Calculated properties

MnHf4 in I4/m | r2SCAN+rVV10 | density of states within about 0.4 eV of the Fermi level 0.898 states/eV per atom
monoclinic zirconia(110) slab, slab thickness = 10.9 Å | DFT-HSE06 | electron affinity 1.54 eV [observed: ZrO2 (phase not stated): electron affinity = 2.5 eV]
MgCa2AsSb in Cmc2_1 | MS0 | mean electron effective mass 0.33 electron masses
Sn6SiO8 in F-43m, Se substituting for Sn, 16.7% Se | DFT-PBEsol (remark: doubtful: the cell's symmetry or starting geometry may have kept it from a lower structure) | theoretical widest gap near the Fermi level 0.469 eV | theoretical gap between filled and empty levels 0.469 eV
RuSr2NaO6 in P2_1/c, point defect Na_Ru×, 40-site supercell | DFT-r2SCAN (remark: doubtful) | largest spin moment on one atom 0.733 μB
GaB3N3P in P3m1 | DFT-r2SCAN | lattice constant a 2.892 Å | lattice constant c 9.629 Å
Hf2Zr3Al in Amm2 | rMS-RPBEl | density of states within about 0.4 eV of the Fermi level 0.883 states/eV per atom | energy of mixing from Hf5Al and Zr5Al in the P-62m structure 2.239 meV/atom
GaAgOS(001) slab in P2_1/c, slab thickness = 5.8 Å | DFT-r2SCAN | ionization potential 6.26 eV
stannite copper cadmium tin selenide in I-42m, point defect Ti_Cu, on 1 of 10 sublattice sites | DFT-HSE06 (remark: doubtful: the moment doesn't fit the electron count, so bands are partly filled on this k-mesh) | theoretical widest gap near the Fermi level 0.414 eV | theoretical gap between filled and empty levels 0.000 eV | net spin moment of the cell 1.75 μB | largest spin moment on one atom 1.553 μB [observed: undoped Cu2CdSnSe4 (tetragonal, I-42m): band gap = 0.89 eV]
Zr2SnSTe4Se in Cm | DFT-r2SCAN (remark: doubtful: it relaxed to a cell whose proportions differ from the given one's by over 8%) | formation energy -0.90 eV per atom
TiTa2NbC4 in R3m | optB88-vdW | density of states within about 0.4 eV of the Fermi level 0.326 states/eV per atom
BaSrSn2Zn2Sb4 in Cm | DFT-HSE06 (remark: doubtful: it includes the strain energy of another functional's geometry) | formation energy -0.49 eV per atom
NaBa3Ta2O9 in P-3m1, F substituting for O (next to 2 Ta), 1 in 18 | DFT-r2SCAN (remark: doubtful) | substitution energy -3.38 eV
Ga2CuRh2MnTi2 in P-4m2, point defect V_Ga×, 32-atom supercell, referenced to the pure elements | PET-OMat-S (machine-learned potential) | formation energy 2.96 eV
cubic Laves phase ytterbium dialuminide, point defect Si_Al, on 1 of 16 sublattice sites | r2SCAN+rVV10 (remark: doubtful) | density of states within about 0.4 eV of the Fermi level 3.033 states/eV per atom
Ac2PH2Br in P-3m1, point defect Se_Br, on 1 of 4 sublattice sites | TASK | theoretical widest gap near the Fermi level 2.827 eV | theoretical gap between filled and empty levels 0.000 eV
Pd2Co(001) slab in Immm, slab thickness = 16.2 Å | DFT-r2SCAN | theoretical band gap 0.00 eV
Ni3Te2Se4(010) slab in C2/m, slab thickness = 7.3 Å | DFT-r2SCAN | density of states within about 0.2 eV of the Fermi level 0.506 states/eV per atom
La6Sb2AsBr6 in P-31m | rev-vdW-DF2 | density of states within about 0.4 eV of the Fermi level 0.427 states/eV per atom | energy of mixing from La2SbBr2 and La2AsBr2 in the P-3m1 structure 6.286 meV/atom
WAlO4 in C2/m, Mg substituting for W, 16.7% Mg | LMBJ | theoretical widest gap near the Fermi level 1.716 eV | theoretical gap between filled and empty levels 1.716 eV
InLiI4O12, point defect Ge_I (site 2 of 2) in a sheet, on 1 of 8 sublattice sites | DFT-PBEsol | net spin moment of the cell 1 μB | largest spin moment on one atom 0.308 μB
Bi3Sb3S4Te5 in P1, 2D slab, 2L | r2SCAN+D3(BJ) (remark: doubtful) | electron affinity 4.23 eV
GaNi2Y(11-20) slab in R-3m, slab thickness = 12.3 Å | DFT-HSE06 | theoretical band gap 0.00 eV
PtLi2Br6 in P-31m, 2D slab, 1L | HSE12s | electron affinity 4.87 eV
ZrHf2S3Se3 in R3, point defect Mo_Zr, on 1 of 4 sublattice sites | rVV10 | substitution energy 3.65 eV
Zn6MgSe7 in R3m, point defect H_i×, 42-site supercell | DFT-PBEsol (remark: doubtful) | net spin moment of the cell 0.322 μB | largest spin moment on one atom 0.049 μB
CoSi4 in P3_121, point defect Fe_Co, on 1 of 6 sublattice sites | SevenNet-0 (machine-learned potential) | substitution energy -0.40 eV
TaPt12Al3 in P4/mmm, neutral Al vacancy (site 2 of 2), 32-atom cell, from the pure elements | TM (remark: doubtful: it includes the strain energy of another functional's geometry) | formation energy 3.87 eV
VGeSb(100) slab in P4/nmm, slab thickness = 9.0 Å | DFT (LDA) (remark: doubtful: it includes the strain energy of another functional's geometry) | surface energy 1.60 J/m²
MoNb2Ta2P5 in P-6m2, point defect Hf_Ta, on 1 of 6 sublattice sites | DFT-HSE06 | density of states within about 0.4 eV of the Fermi level 0.204 states/eV per atom
ZnHg3S4 in P-43m, point defect V_Zn×, 32-atom supercell, referenced to the pure elements | optB88-vdW (remark: doubtful: it includes the strain energy of another functional's geometry) | formation energy 3.33 eV
V2GaC in P63/mmc, Mg substituting for V, 1 in 16 | DFT-r2SCAN | substitution energy 1.82 eV